crystal, system, theory, Ni–O interatomic distance [angstrom], shortest centre–ligand Ni–N bond distance [angstrom], longest Ni(center)–N(ligand) distance [angstrom], N–Ni–N valence angle [°], min ∠N-Ni-O [°], largest nitrogen–nickel–oxygen bond angle [°]
gaseous Ni(OH)(Me-amd)⁻, "doublet, anion of: (N,N'-dimethylacetamidinato)(hydroxo)nickel", ωB97X-D3(BJ), 1.869, 2.103, 2.122, 63, 147, 150